First-principles data

* InAl3(BO3)4 [#155]: DFT-HSE06 electronic permittivity 3.11, refractive index 1.76, birefringence 0.088, reflectance below the gap 0.076, electronic polarisability 17.3 Å³ per formula unit
* Mg2MnO4 (magnesium manganese oxide) [#65]: r²SCAN+U and HSE06 static dielectric constant 9.9
* CsGdTe4 [P4/nbm], at 300 K: r²SCAN+rVV10 median speed (heat carriers along the worst direction) 1.0 km/s, median lifetime (heat carriers along the worst direction) 20 ps
* RbPd2F5 (rubidium palladium fluoride) [#74], calculated at 300 K: DFT-r2SCAN lattice thermal conductivity (a) 0.72 W/(m K), lattice thermal conductivity (b) 1.4 W/(m K), lattice thermal conductivity (c) 1.1 W/(m K)
* La2Se3 (lanthanum selenide) [#11]: r²SCAN+rVV10 vibrational free energy (50 K) 21 meV/atom, vibrational free energy (100 K) 16 meV/atom, vibrational free energy (200 K) -10 meV/atom, vibrational free energy (298 K) -47 meV/atom, vibrational free energy (600 K) -205 meV/atom, vibrational free energy (1000 K) -474 meV/atom
* Cu2MgSiTe4 [I-42m]: r²SCAN+rVV10 rms displacement along one axis at 298 K (Cu) 0.135 Å, rms displacement along one axis at 298 K (Mg) 0.132 Å, rms displacement along one axis at 298 K (Si) 0.102 Å, rms displacement along one axis at 298 K (Te) 0.109 Å
* Ba3VO5 (barium vanadium oxide) [#130]: DFT-HSE06 electronic permittivity 3.78, refractive index 1.94, birefringence 0.027, reflectance below the gap 0.103, electronic polarisability 18.2 Å³ per formula unit
* Ca4PtO6 (calcium platinum oxide) [#167], p-type conduction: r²SCAN with spin–orbit coupling (remark: The holes are so heavy that they may hop rather than move in bands, which the calculation assumes) highest power factor over relaxation time (300 K) 6.9 ×10¹⁰ W/(m K² s), highest power factor over relaxation time (600 K) 7.0 ×10¹⁰ W/(m K² s), highest power factor over relaxation time (900 K) 6.5 ×10¹⁰ W/(m K² s)
* Ba2Zn2Sb2O [#194], p-type conduction: r²SCAN with spin–orbit coupling (remark: The undoped crystal's own electrons and holes change the coefficient by 10 μV/K or more up to 10¹⁹ per cm³ at 900 K, and the second set's often at heavier doping and lower temperature too. Those values hang on the gap, and on giving electrons and holes the same relaxation time. r2SCAN usually makes a gap too narrow. HSE06 gives these bands a gap of 0.85 eV) Seebeck coefficient at 600 K (doping 1e+18 per cm³) 419 μV/K, Seebeck coefficient at 600 K (doping 1e+19 per cm³) 242 μV/K, Seebeck coefficient at 600 K (doping 1e+20 per cm³) 118 μV/K
* ZnAlCrS4 (zinc aluminum chromium sulfide) [#74], calculated at 600 K: DFT-r2SCAN cubic forces at classical thermal displacements percent of harmonic 24, four phonon percent of heat carrying phonons scattering 9, tunnelling percent of conductivity 5
* K3LiP2O7 [C2221]: DFT-r2SCAN (remark: signs depend on the cell's orientation) piezoelectric strain coefficient (d14) 1.3 pC/N, piezoelectric strain coefficient (d25) 1.6 pC/N, piezoelectric strain coefficient (d36) 5.4 pC/N
* Y4CN [#74]: DFT-r2SCAN plasma energy 2.6 eV, root mean square Fermi speed 0.31 ×10⁶ m/s, states of both spins at Fermi level 0.58 per eV per atom, electron phonon coupling lambda 0.30, transport electron phonon coupling 0.33, phonon energy below which half of the transport coupling lies 20 meV